First-principles data

Task: estimate the MGGAC result for Al₃Ir [P6₃/mmc, No. 194].
Answer: density of states within about 0.4 eV of the Fermi level 0.176 states/eV per atom

Task: estimate the HSE result for the point defect Zn_Cu in CuLaO₃ [R3̄c, No. 167] (1 out of 8).
Answer: density of states within about 0.4 eV of the Fermi level 0.167 states/eV per atom